First-principles data

* Nb2CP MAX phase: SevenNet-l3i5 (machine-learned potential) volume per atom 13.8 A^3/atom
* GaB3P4 (P-43m): PET-MAD-S 1.6 (machine-learned potential) longitudinal sound velocity vl (polycrystalline) 9.163 km s⁻¹, vt (polycrystal) 5.693 km s⁻¹, Debye temperature ΘD from the average sound velocity 782.7 K
* clausthalite (PbSe), -1.6% biaxial strain in the (001) plane: PET-MAD-S 1.6 (machine-learned potential) strain energy Es 6.056 meV atom⁻¹, direction-averaged in-plane stress σip (positive for tension) -2.167 GPa
* Ge2SiC (P-4m2), -3% uniaxial strain along [001]: GFN1-xTB (tight binding) calculated bandgap energy 0.00 eV
* wurtzite MgTe (P63mc): revPBE+D3(BJ) calculated minimum direct band gap 2.804 eV; vs measured: band gap 3.49 eV (β, wurtzite, direct)
* CaC2-type BaO2, +2.4% biaxial strain in the (001) plane: r2SCAN frequency of the lowest Γ-point optical mode (negative values denote imaginary frequencies) 130.3 cm^-1
* CaMg2Sb2 (P-3m1): PBEsol directionally averaged hole effective mass (harmonic mean) 0.207 mₑ, polycrystalline shear modulus in the Voigt-Reuss-Hill approximation 27.45 GPa, VRH Young's modulus 67.82 GPa, elastic constant C11 82.72 GPa, elastic constant C12 29.68 GPa
* TaTiRu2 (P4/mmm): MACE-MPA-0 (machine-learned potential) frequency of the lowest Γ-point optical mode (negative values denote imaginary frequencies) 99.41 cm^-1
* Ti2RuMo (P4/mmm): LDA DOS within ~0.2 eV of EF 0.768 states/eV per atom, mean Fermi speed 4.944 10⁵ m/s
* TaSiGe2 (R-3m): PET-MAD-S 1.6 (machine-learned potential) (remark: doubtful: it relaxed to a cell whose proportions differ from the given one's by over 8%) frequency of the lowest Γ-point optical mode (negative values denote imaginary frequencies) 110.2 cm^-1
* Pb4Te3Se (Pm-3m): LDA B0 52 GPa
* K2S (Fm-3m): PBEsol VRH Poisson's ratio 0.286, longitudinal sound velocity vl (polycrystalline) 4.257 km s⁻¹, vt (polycrystal) 2.329 km s⁻¹, Debye temperature ΘD from the average sound velocity 241.1 K
* ordered Sc0.5Al0.5N (P3m1), +2.4% biaxial strain in the (0001) plane: HSE06 calculated bandgap energy 4.04 eV
* LiYS2 (R-3m): LDA elastic constant C33 83.95 GPa, elastic constant C44 26.90 GPa, VRH Poisson's ratio 0.246, longitudinal sound velocity vl (polycrystalline) 5.457 km s⁻¹, vt (polycrystal) 3.169 km s⁻¹, Debye temperature ΘD from the average sound velocity 392.5 K
* C (R-3m), -3% biaxial strain in the (0001) plane: rev-vdW-DF2 unit cell dimension a 2.391 Å, lattice constant c 20.27 Å, calculated density 2.385 g cm⁻³, average nearest-neighbor distance 1.380 Å, shortest C–X distance (X in the first shell) 1.380 Å, longest C bond length in the first coordination shell 1.380 Å; vs measured: unstrained C (phase not stated): density 3.5 g/cm³ (293 K, higher of two allotrope values)
* NaNCO (R3m): PBEsol elastic constant C11 35.13 GPa, elastic constant C12 13.10 GPa, elastic constant C13 20.40 GPa, elastic constant C33 90.81 GPa, elastic constant C44 0.56 GPa